DFT results

We ran HSE06 on an O vacancy holding one H (charge 0; as H on metal; the missing O was bonded to 1 In, 1 Ga and 1 Zn; nearest metals Ga at 1.9 Å, Zn at 1.9 Å, In at 2.5 Å, Ga at 2.6 Å and In at 2.9 Å) in non-crystalline InGaZnO4 (remark: not checked against measurements; a learned potential made the glass; it may ionize in a larger cell) and found that its E(q) − [E(q+1) + E(q−1)]/2 (positive means charge state q is never stable) is 0.68 eV.
When interstitial H (charge 0; as H on metal; nearest metals Zn at 1.7 Å, In at 2.4 Å, Zn at 2.8 Å, In at 2.9 Å and Zn at 3.1 Å) in amorphous In-Zn-O with In:Zn = 1:2 is calculated with HSE06 (remark: not checked against measurements; a learned potential made the glass; the structure isn't a minimum in HSE06), the energy relative to the average of the two neighboring charge states, positive if this configuration is never stable, with only the hydride counted at -1 is 1.97 eV.
When an O vacancy (charge +1; the missing O was bonded to 2 In and 1 Ga; nearest metals In at 1.8 Å, In at 2.2 Å, Ga at 2.8 Å, In at 3.2 Å and In at 3.5 Å) in amorphous In-Ga-Zn-O (In:Ga:Zn = 10:1:1) is calculated with HSE06 (remark: not checked against measurements; a learned potential made the glass; it may ionize in a larger cell), the E(q) − [E(q+1) + E(q−1)]/2 (positive means charge state q is never stable) is 0.92 eV.
When an O vacancy holding one H (charge 0; as H on metal; the missing O was bonded to 3 Ga; nearest metals Ga at 2.0 Å, Ga at 2.0 Å, Ga at 2.1 Å, Ga at 3.2 Å and Ga at 3.4 Å) in amorphous Ga-Zn-O with Ga:Zn = 5:1 is calculated with HSE06 (remark: not checked against measurements; a learned potential made the glass; it may ionize in a larger cell), the E(q) − [E(q+1) + E(q−1)]/2 (positive means charge state q is never stable) is 0.83 eV.
When an O vacancy (charge +1; the missing O was bonded to 4 Zn; nearest metals Zn at 1.8 Å, Zn at 2.1 Å, Zn at 3.1 Å, Zn at 3.2 Å and In at 3.4 Å) in amorphous In-Ga-Zn-O (In:Ga:Zn = 1:1:4) is calculated with HSE06 (remark: not checked against measurements; a learned potential made the glass; it may ionize in a larger cell), the E(q) − [E(q+1) + E(q−1)]/2 (positive means charge state q is never stable) is 1.11 eV.
When an O vacancy with one H 3.5 Å away (charge 0; as H on metal; the missing O was bonded to 2 In, 1 Ga and 1 Zn; the metals nearest to the vacant site are Zn at 1.9 Å, In at 1.9 Å, Zn at 2.7 Å, In at 2.7 Å and In at 3.5 Å) in amorphous In-Ga-Zn oxide (In:Ga:Zn = 4:1:1) is calculated with HSE06 (remark: not checked against measurements; a learned potential made the glass; it may ionize in a larger cell), the E(q) − [E(q+1) + E(q−1)]/2 (positive means charge state q is never stable) is 0.94 eV.
We ran HSE06 on an O vacancy holding one H (charge 0; as H on metal; the missing O was bonded to 3 Ga; nearest metals Ga at 1.5 Å, Ga at 2.0 Å, Ga at 3.0 Å, Ga at 3.2 Å and Ga at 3.3 Å) in non-crystalline Ga2O3 (remark: not checked against measurements; a learned potential made the glass) and found that its E(q) − [E(q+1) + E(q−1)]/2 (positive means charge state q is never stable) is 1.11 eV.